Computed values

binary-encounter-Bethe (BEB) theory on G0W0 levels//ωB97X-D3(BJ) predicts that gaseous SH(NEtMe) (name: (ethylmethylamido)hydridosulfur) (remark: not checked against measurements) has a total electron-impact ionization cross section at 10 eV of 0.203 Å², a total electron-impact ionization cross section at 12 eV of 0.838 Å², a total electron-impact ionization cross section at 15 eV of 2.39 Å², a total electron-impact ionization cross section at 20 eV of 5.82 Å², a total electron-impact ionization cross section at 30 eV of 10.8 Å² and a total electron-impact ionization cross section at 50 eV of 14.8 Å².
HSE06 on r²SCAN geometries gives an O atom (bonded to 3 Ga; 2.90 Å from the defect) at an O vacancy (charge +2; the missing O was bonded to 3 Ga; nearest metals Ga at 2.1 Å, Ga at 2.1 Å, Ga at 2.2 Å, Ga at 3.1 Å and Ga at 3.1 Å) in a-Ga2O3 (remark: such values missed their lab check; a learned potential made the glass) a quadrupole coupling C_Q of ¹⁷O of 7.15 MHz.
LAK on r²SCAN geometries predicts that an O atom (bonded to 1 In and 2 Ga at 1.86 to 2.11 Å) (the lower in coupling of 2 such) in amorphous In-Ga-O with In:Ga = 1:5 (defect-free, melt-quenched sample 4) (remark: such values missed their lab check; a learned potential made the glass) has a quadrupole coupling C_Q of ¹⁷O of 3.84 MHz.
r2SCAN gives a Ga atom (bonded to 5 O; 3.98 Å from the defect) at an O vacancy (charge 0; the missing O was bonded to 2 In and 1 Ga; nearest metals Ga at 1.6 Å, In at 1.8 Å, In at 2.5 Å, In at 3.3 Å and In at 3.5 Å) in non-crystalline In–Ga–Zn oxide with [In]:[Ga]:[Zn] = 4:1:1 (remark: not checked against measurements; a learned potential made the glass; with the core hole its sign may differ) an initial-state Ga 1s binding-energy shift (relative to its element's mean in the defect-free film) of 0.20 eV and an initial-state Ga 1s binding-energy shift (relative to the same atom without the defect) of 0.05 eV.